First-principles data

| Crystal | Symmetry | System | experiment | Method | Remark | Result |
|---|---|---|---|---|---|---|
| tetragonal SrZrO3 | P4mm | - | SrZrO3 (Pnma): density 5.48 g/cm³ | PBE | - | lattice constant a 4.162 Å; lattice constant c 4.227 Å; density 5.145 g/cm³; mean distance to the nearest neighbour 2.187 Å; shortest distance from O to its first shell of neighbours 2.024 Å; longest distance from O to its first shell of neighbours 2.202 Å |
| monoclinic MgCdZn2O4 | Pm | - | - | HSE06@PBE | - | calculated band gap 2.19 eV |
| tetragonal MgCdTe2 | P-4m2 | - | - | r2SCAN | - | calculated smallest direct gap 2.069 eV |
| monoclinic KFeSSe | Cc | +1.2% equibiaxial strain in (001) | - | PBE | not the ground state | lattice constant a 7.259 Å; lattice constant b 11.69 Å; lattice constant c 5.468 Å; density 3.197 g/cm³; mean distance to the nearest neighbour 2.507 Å; shortest distance from Se to its first shell of neighbours 2.329 Å |
| Hg5S3Se2 | R3m | - | - | PET-MAD-S 1.6+D3(BJ) (machine-learned potential) | without LO-TO splitting | highest zone-center phonon 275 cm-1 |
| trigonal LaScTe3 | P3m1 | - | - | GW (G₀W₀@PBE) | - | calculated smallest direct gap 2.223 eV |
| 3R-CaSi2 | R-3m | +2.4% biaxial strain in the (0001) plane | - | PBE | - | lowest optical phonon at the zone centre (negative if imaginary) 161.5 cm⁻¹ |
| rhombohedral PbTiCl6 | R3 | +1% equibiaxial strain in (0001) | - | rev-vdW-DF2 | - | energy relative to the unstrained cell 0.600 meV/atom; mean in-plane stress, positive in tension 0.364 GPa |